Computed values

MACE-MPA-0 (machine-learned potential) gives MgHf2N in R-3m (started as R-3m) a volume of 17.2 Å³ per atom.